{"formula": "PdNi2Sb3Te", "sg": "#156", "xc": "r2SCAN", "total magnetic moment per atom [μB/atom]": 0.00}
{"formula": "CdKP", "sg": "#194", "xc": "r2SCAN", "cell volume per atom [Å3/atom]": 27.8}
{"formula": "Ca2MnCoSi2", "sg": "P-4m2", "case": "no spin", "xc": "r2SCAN", "E_form [eV/atom]": -0.33}
{"formula": "10^15.87 cm⁻³ N-doped ZnSe from growth at 1000 °C and anion share 0.45", "xc": "VASP (PBEsol)", "log₁₀(p/cm⁻³)": 16.52, "acceptor ionisation energy [eV]": 0.0820, "log10 of the compensating charge density in cm⁻³": 13.05, "thermodynamic supersaturation [eV]": -0.458}
{"formula": "GaAu2Mg(10-11)", "sg": "#194", "xc": "r2SCAN", "surface energy σ [J m-2]": 0.97}
{"formula": "Mg3IrPd2", "sg": "Cmmm", "xc": "r2SCAN", "ρ [g/cm3]": 8.67, "ΔE vs. competing phases [meV atom⁻¹]": -4, "E_coh per atom [eV/atom]": 4.03, "N(EF) [per eV per atom]": 0.20}
{"formula": "MgO: MgO with 2 B and 1 C added, and 1 Mg removed, in charge state −2, structure 54451d", "xc": "Our DFT code (PBEsol)", "net change in energy since the start [eV]": -2.86}
{"formula": "pyrite-type PtBi2", "sg": "Pa-3", "case": "element: Pt", "xc": "r2SCAN", "average screening-induced shift of the platinum 4f7/2 level [eV]": 0.75}